First-principles data

We ran PBEsol on the (100) surface of Hf2ZrNbN4 [I-4m2] (6.7 Å film) and found that its surface energy per unit area is 1.65 J/m².
When the (001) surface plane of zirconium monogermanide (ZrGe) [Pnma, no. 62] (10.7 Å thick layer) is calculated with PET-MAD-S 1.6 (machine-learned potential), the surface energy per unit area is 1.38 J/m².
When the (111) surface of RhNi3 [Pm-3m] (6.2 Å film) is calculated with PET-OMat-S (machine-learned potential), the surface energy per unit area is 1.88 J/m².
When the (001) surface plane of chromium(II) bromide (CrBr$_2$) [P4$_2$/mnm, no. 136] (7.5 Å thick layer) is calculated with PET-OMat-S+D3(BJ) (machine-learned potential), the surface energy per unit area is 0.55 J/m².
We ran r2SCAN on the MnV$_2$Ti(010) surface [Immm, no. 71] (12.4 Å thick layer) and found that its surface energy per unit area is 2.74 J/m².
We ran LDA on the (110) surface of MgYScAl [F-43m] (7.5 Å film) (remark: doubtful: it includes the strain energy of another functional's geometry) and found that its surface energy per unit area is 1.36 J/m².
We ran PET-OMAD-S (machine-learned potential) on the NbRbCl$_6$(11-20) surface [R-3, no. 148] (9.4 Å thick layer) and found that its surface energy per unit area is 0.03 J/m².
We ran r2SCAN on the (11-20) surface plane of tristrontium dibismuthide (Sr$_3$Bi$_2$) [P-3m1, no. 164] (11.2 Å thick layer) and found that its surface energy per unit area is 0.54 J/m².